Computed values

MoTaS4 (space group P-6m2) (+2% (0001) biaxial strain, out-of-plane dimension fixed) was studied in PBE+D3(BJ), where its mean nearest-neighbor separation equals 2.450 Å, its minimum first-shell coordination distance d_min of Ta equals 2.467 Å and its largest Ta–ligand distance in the first coordination shell equals 2.467 Å.
Within rev-vdW-DF2, MoW3Se5Te3 (space group P3m1) (under +3% shear between [11-20] and [0001]) is found to have a mean nearest-neighbor separation of 2.609 Å, a minimum first-shell coordination distance d_min of W of 2.561 Å and a largest W–ligand distance in the first coordination shell of 2.718 Å.
A nanosheet of GeBi2Te4 (+2% uniaxial strain along the shortest lattice vector) was studied in r²SCAN, where its mean nearest-neighbor separation equals 3.016 Å, its thickness d from the bottommost to the topmost atom equals 11.25 Å, its minimum first-shell coordination distance d_min of Ge equals 2.826 Å, its largest Ge–ligand distance in the first coordination shell equals 2.862 Å and its in-plane lateral strain equals -0.518 %.
ordered InAs0.5Sb0.5 (space group P-4m2) (keeping the In2PSb lattice) was studied in PBE, where its mean nearest-neighbor separation equals 2.697 Å and its mean bond length between the As site and its 4 nearest neighbours equals 2.666 Å.
Within PBE, Al2Zr4CN (space group P-3m1) (keeping the Ti4Al2CN lattice) is found to have a mean nearest-neighbor separation of 2.313 Å and a mean bond length between the Zr site and its 3 nearest neighbours of 2.164 Å.
Cd3In (space group Pm-3m) (keeping the NbCd3 lattice) was studied in PBEsol, where its mean nearest-neighbor separation equals 2.988 Å and its mean bond length between the In site and its 12 nearest neighbours equals 2.988 Å.
Si2GeN4 (space group P2_1/m) (under +1.2% shear between [100] and [010]) was studied in PBE, where its mean nearest-neighbor separation equals 1.758 Å, its minimum first-shell coordination distance d_min of N equals 1.741 Å and its largest N–ligand distance in the first coordination shell equals 1.866 Å.
Cu3VSe2S2 (space group Cmm2) (+2.4% biaxial strain in the (010) plane, other dimensions held) was studied in r²SCAN, where its mean nearest-neighbor separation equals 2.277 Å, its minimum first-shell coordination distance d_min of Se equals 2.341 Å and its largest Se–ligand distance in the first coordination shell equals 2.436 Å.
Cd4Mn2S3Se3 (space group P3m1) (on the lattice of Cd4Zn2S3Se3) was studied in r²SCAN, where its mean nearest-neighbor separation equals 2.496 Å and its mean bond length between the Mn site and its 4 nearest neighbours equals 2.485 Å.
Within r²SCAN, Pd2Pt2GeSi3 (space group Pm) (+3% strain along [001], no Poisson relaxation) is found to have a mean nearest-neighbor separation of 2.455 Å, a minimum first-shell coordination distance d_min of Pt of 2.420 Å and a largest Pt–ligand distance in the first coordination shell of 3.040 Å.
Within PBE, 2H-SiC (+1% strain along [0001], no Poisson relaxation) is found to have a mean nearest-neighbor separation of 1.897 Å, a minimum first-shell coordination distance d_min of C of 1.897 Å and a largest C–ligand distance in the first coordination shell of 1.921 Å.
V2O5 (space group C2/c) (keeping the Ta2O5 lattice) was studied in r²SCAN, where its mean nearest-neighbor separation equals 1.696 Å and its mean bond length between the V site and its 6 nearest neighbours equals 2.007 Å.
Within PBEsol, Nb2ScKO6 (space group Amm2) (keeping the KScTi2O6 lattice) is found to have a mean nearest-neighbor separation of 2.017 Å and a mean bond length between the Nb site and its 6 nearest neighbours of 1.948 Å.
defect chalcopyrite CdIn2Te4 (space group I-4) (on the lattice of CdGa2Te4) was studied in PBE, where its mean nearest-neighbor separation equals 2.800 Å and its mean bond length between the In site and its 4 nearest neighbours equals 2.803 Å.
Within r²SCAN, NbTa5N6 (space group Cm) (+1% (010) biaxial strain, out-of-plane dimension fixed) is found to have a mean nearest-neighbor separation of 2.096 Å, a minimum first-shell coordination distance d_min of Ta of 2.054 Å and a largest Ta–ligand distance in the first coordination shell of 2.185 Å.
A15 Mo3Si (space group Pm-3n) (+4.5% shear strain between [110] and [001]) was studied in PBEsol, where its mean nearest-neighbor separation equals 2.495 Å, its minimum first-shell coordination distance d_min of Mo equals 2.432 Å and its largest Mo–ligand distance in the first coordination shell equals 3.037 Å.